First-principles data

When Pb_Bi in a sheet of MgZnBi (1 in 8) is calculated with r2SCAN+SOC (remark: doubtful), the work function φ is 3.93 eV.

We ran PBEsol on TaVWSi₆ (space group #42) and found that its B0 is 202 GPa.

We ran r2SCAN+rVV10 on CsYMnBr₆(112̄0) surface (space group #149) (10.5 Å film) and found that its net magnetization is 0.56 μB/atom.

When neutral V_Fe (site 1 of 6) in Fe₁₄CoGe (space group #65) (32-atom cell, from the pure elements) is calculated with MACE-MPA-0 (machine-learned potential), the formation energy is 2.31 eV.

We ran r2SCAN+D3(BJ)-ATM on C_N (next to 4 In and 2 Sc) in YSc₄In₃N₈ (space group #10) (1 in 16) (remark: doubtful: the moment doesn't fit the electron count, so bands are partly filled on this k-mesh) and found that its total spin moment per cell is 0.842 Bohr magnetons and its maximum atom-resolved spin moment is 0.335 Bohr magnetons.

We ran PBEsol on CaMgIn(0 0 1) surface (space group #62) (17.5 Å film) and found that its surface energy σ is 0.86 J/m².

We ran r2SCAN on neutral V_O in LiBaOH (space group #129) (32-atom cell) and found that its total spin moment per cell is 0.000 Bohr magnetons and its maximum atom-resolved spin moment is 0.000 Bohr magnetons.

We ran MACE-MPA-0 (machine-learned potential) on TiVC (space group #119) and found that its volume is 12.1 Å³/atom.

We ran r2SCAN on neutral Ge_In in Zr₄InGeN₂ (space group #187) (32-atom cell) and found that its average outward relaxation of the first-neighbor shell around the defect is -0.031 Å and its displacement d_max of the most displaced host atom is 0.069 Å.

When HfTaAu(1 0 0) surface (space group #129) (6.9 Å film) is calculated with r2SCAN, the surface energy σ is 2.34 J/m².

When a neutral S vacancy in CuIn2S2Se2 (space group C2) (35-atom cell, from the pure elements) is calculated with r2SCAN, the formation energy is 1.11 eV.

We ran r2SCAN+SOC on neutral Biᵢ in PtPd₃Bi₈ (space group #148) (24-atom cell) (remark: doubtful: the cells may differ in a second way, such as a distortion that only some of them made, so their differences needn't come from the stated change) and found that its N(E) within ~0.4 eV of EF is 0.455 states/eV per atom.

We ran HSEsol on the (100) surface of TiTa8 (space group I4/mmm) (19.6 Å film) (remark: doubtful: it includes the strain energy of another functional's geometry) and found that its surface energy σ is 2.78 J/m².

When the (001) surface of YCo4Sn2Ge4 (space group I-42m) (12.5 Å film) is calculated with r2SCAN, the work function φ is 4.87 eV.

When Sr₂CuO₂Cl₂ (space group #139) is calculated with HSE06, the N(E) within ~0.4 eV of EF is 0.096 states/eV per atom.

When neutral V_Ge (site 1 of 4) in Sn₅Ge₇ (space group #3) (24-atom cell) is calculated with HSEsol, the N(E) within ~0.4 eV of EF is 0.214 states/eV per atom.